Simulation summary

ScHfCu2Al4 (space group Amm2) was studied in DFT-r2SCAN, where its electronic density of states at the Fermi level N(E_F) equals 0.49 per eV per atom.
Within r2SCAN+rVV10, Br6CeCsRb (space group P-31c, trigonal) is found to have an average Cs Bader charge of 0.87 e, an average Rb Bader charge of 0.87 e, an average Ce Bader charge of 2.06 e and an average Br Bader charge of -0.63 e.